When Sr6YGa(BO3)6 (R-3) is calculated with r²SCAN, the lattice thermal conductivity in its best direction at 300 K by the Boltzmann equation in r2SCAN is 2.36 W/(m K).
When AgGa5Te8 (P-42m) is calculated with r2SCAN+rVV10, the lattice thermal conductivity in its best direction at 300 K by the Boltzmann equation in r2SCAN is 3.43 W/(m K).
When chalcopyrite magnesium germanium arsenide is calculated with r²SCAN, the lattice thermal conductivity in its best direction at 300 K by the Boltzmann equation in r2SCAN is 17.08 W/(m K).
We ran r2SCAN+rVV10 on AgAl2AsSe2 (I-4m2) and found that its lattice thermal conductivity in its best direction at 300 K by the Boltzmann equation in r2SCAN is 2.61 W/(m K).
We ran r2SCAN+rVV10 on CuGa5Te8 (P-42m) and found that its lattice thermal conductivity in its best direction at 300 K by the Boltzmann equation in r2SCAN is 5.10 W/(m K).
When chalcopyrite magnesium germanium phosphide is calculated with r²SCAN, the lattice thermal conductivity in its best direction at 300 K by the Boltzmann equation in r2SCAN is 25.80 W/(m K).
When ordered Mg0.5Zn0.5Se (P-4m2) is calculated with r2SCAN+rVV10, the lattice thermal conductivity in its best direction at 300 K by the Boltzmann equation in r2SCAN is 15.90 W/(m K).
We ran r2SCAN+rVV10 on spinel magnesium orthogermanate and found that its lattice thermal conductivity in its best direction at 300 K by the Boltzmann equation in r2SCAN is 37.02 W/(m K).
When CsGaS2-mC16 (C2/c) is calculated with r²SCAN, the lattice thermal conductivity in its best direction at 300 K by the Boltzmann equation in r2SCAN is 3.57 W/(m K).
When Ag2ZnIn2S5 (C2221) (temperature: 300) is calculated with r²SCAN, the lattice thermal conductivity in its best direction at 300 K by the Boltzmann equation in r2SCAN is 1.10 W/(m K), the mean lattice thermal conductivity with one isotope of each element at 300 K by the Boltzmann equation in r2SCAN is 1.03 W/(m K), the share of the heat-carrying phonons' scattering that is by four-phonon collisions at 300 K by the Boltzmann equation in r2SCAN is 31.0 %, the free path beyond which half of the heat is carried at 300 K by the Boltzmann equation in r2SCAN is 33.0 nm, the lattice thermal conductivity along a at 300 K by the Boltzmann equation in r2SCAN is 1.05 W/(m K) and the lattice thermal conductivity along b at 300 K by the Boltzmann equation in r2SCAN is 0.93 W/(m K).
We ran r2SCAN+rVV10 on potassium stannate (K2SnO3) (Pnma) and found that its lattice thermal conductivity in its best direction at 300 K by the Boltzmann equation in r2SCAN is 2.48 W/(m K).
When Cu2MgSiSe2S2 (Pmn21) (temperature: 300) is calculated with r²SCAN, the lattice thermal conductivity in its best direction at 300 K by the Boltzmann equation in r2SCAN is 4.72 W/(m K), the mean lattice thermal conductivity with one isotope of each element at 300 K by the Boltzmann equation in r2SCAN is 4.04 W/(m K), the share of the heat-carrying phonons' scattering that is by four-phonon collisions at 300 K by the Boltzmann equation in r2SCAN is 12.6 %, the free path beyond which half of the heat is carried at 300 K by the Boltzmann equation in r2SCAN is 123.1 nm, the lattice thermal conductivity along a at 300 K by the Boltzmann equation in r2SCAN is 4.72 W/(m K) and the lattice thermal conductivity along b at 300 K by the Boltzmann equation in r2SCAN is 3.26 W/(m K).
We ran r²SCAN on rhombohedral strontium uranate and found that its lattice thermal conductivity in its best direction at 300 K by the Boltzmann equation in r2SCAN is 8.16 W/(m K).
We ran r2SCAN+rVV10 on germanium ditelluride (GeTe2) (P21/c) (temperature: 300) and found that its lattice thermal conductivity in its best direction at 300 K by the Boltzmann equation in r2SCAN is 0.88 W/(m K), its mean lattice thermal conductivity with one isotope of each element at 300 K by the Boltzmann equation in r2SCAN is 0.56 W/(m K), its share of the heat-carrying phonons' scattering that is by four-phonon collisions at 300 K by the Boltzmann equation in r2SCAN is 18.6 %, its free path beyond which half of the heat is carried at 300 K by the Boltzmann equation in r2SCAN is 4.8 nm, its lattice thermal conductivity along a at 300 K by the Boltzmann equation in r2SCAN is 0.35 W/(m K) and its lattice thermal conductivity along b at 300 K by the Boltzmann equation in r2SCAN is 0.46 W/(m K).
We ran r²SCAN on Cu2TiO3 (Cmc21) and found that its lattice thermal conductivity in its best direction at 300 K by the Boltzmann equation in r2SCAN is 2.31 W/(m K).
We ran r²SCAN on CuAlSeS (I212121) and found that its lattice thermal conductivity in its best direction at 300 K by the Boltzmann equation in r2SCAN is 5.19 W/(m K).
When Hg2CdZnS4 (I-42m) is calculated with r2SCAN+rVV10, the lattice thermal conductivity in its best direction at 300 K by the Boltzmann equation in r2SCAN is 1.23 W/(m K).
We ran r2SCAN+rVV10 on Zn3BeS4 (R3m) and found that its lattice thermal conductivity in its best direction at 300 K by the Boltzmann equation in r2SCAN is 21.25 W/(m K).
We ran r2SCAN+rVV10 on CuHg2AlTe4 (Pmn21) and found that its lattice thermal conductivity in its best direction at 300 K by the Boltzmann equation in r2SCAN is 1.38 W/(m K).
We ran r²SCAN on Zn3Al2O6 (R3m) and found that its lattice thermal conductivity in its best direction at 300 K by the Boltzmann equation in r2SCAN is 16.10 W/(m K).
We ran r²SCAN on Y3BiO7 (Cmcm) and found that its lattice thermal conductivity in its best direction at 300 K by the Boltzmann equation in r2SCAN is 3.46 W/(m K).
When InAlN2 (Pna21) is calculated with r²SCAN, the lattice thermal conductivity in its best direction at 300 K by the Boltzmann equation in r2SCAN is 53.87 W/(m K).
When zinc-blende CdSe (F-43m) (temperature: 300) is calculated with r2SCAN+rVV10, the lattice thermal conductivity in its best direction at 300 K by the Boltzmann equation in r2SCAN is 7.10 W/(m K), the mean lattice thermal conductivity with one isotope of each element at 300 K by the Boltzmann equation in r2SCAN is 7.33 W/(m K), the share of the heat-carrying phonons' scattering that is by four-phonon collisions at 300 K by the Boltzmann equation in r2SCAN is 41.6 %, the free path beyond which half of the heat is carried at 300 K by the Boltzmann equation in r2SCAN is 147.8 nm, the lattice thermal conductivity along a at 300 K by the Boltzmann equation in r2SCAN is 7.10 W/(m K) and the lattice thermal conductivity along b at 300 K by the Boltzmann equation in r2SCAN is 7.10 W/(m K). Measurements on CdSe (hexagonal, point group 6mm, P63mc) find a thermal conductivity of 6.2 W/(m K) (single crystal, in the basal plane, 293 K).
When RuAsTe (P21/c) is calculated with r²SCAN, the lattice thermal conductivity in its best direction at 300 K by the Boltzmann equation in r2SCAN is 23.79 W/(m K) and the rise in the lattice thermal conductivity in r2SCAN at 300 K with one isotope of each element is 9.4 %.
When ScGe3Te6 (P-1) (temperature: 300) is calculated with r2SCAN+rVV10, the lattice thermal conductivity in its best direction at 300 K by the Boltzmann equation in r2SCAN is 1.35 W/(m K), the mean lattice thermal conductivity with one isotope of each element at 300 K by the Boltzmann equation in r2SCAN is 1.03 W/(m K), the share of the heat-carrying phonons' scattering that is by four-phonon collisions at 300 K by the Boltzmann equation in r2SCAN is 13.0 %, the free path beyond which half of the heat is carried at 300 K by the Boltzmann equation in r2SCAN is 37.6 nm, the lattice thermal conductivity along a at 300 K by the Boltzmann equation in r2SCAN is 1.25 W/(m K) and the lattice thermal conductivity along b at 300 K by the Boltzmann equation in r2SCAN is 1.31 W/(m K).
We ran r2SCAN+rVV10 on Rb3Ag3P2 (R-3m) and found that its lattice thermal conductivity in its best direction at 300 K by the Boltzmann equation in r2SCAN is 0.92 W/(m K).
When zinc-blende beryllium sulfide is calculated with r²SCAN, the lattice thermal conductivity in its best direction at 300 K by the Boltzmann equation in r2SCAN is 150.06 W/(m K).
When CdSiAsP (I212121) is calculated with r2SCAN+rVV10, the lattice thermal conductivity in its best direction at 300 K by the Boltzmann equation in r2SCAN is 9.14 W/(m K).
We ran r²SCAN on β-germanium nitride and found that its lattice thermal conductivity in its best direction at 300 K by the Boltzmann equation in r2SCAN is 104.31 W/(m K).
When Ga2AlAsSe3 (Cm) is calculated with r²SCAN, the lattice thermal conductivity in its best direction at 300 K by the Boltzmann equation in r2SCAN is 15.04 W/(m K) and the rise in the lattice thermal conductivity in r2SCAN at 300 K with one isotope of each element is 4.3 %.
When NdScBr3 (C2/m) is calculated with r2SCAN+rVV10, the lattice thermal conductivity in its best direction at 300 K by the Boltzmann equation in r2SCAN is 5.12 W/(m K).
We ran r2SCAN+rVV10 on ordered BeTe0.6Se0.4 (I-4m2) and found that its lattice thermal conductivity in its best direction at 300 K by the Boltzmann equation in r2SCAN is 44.35 W/(m K).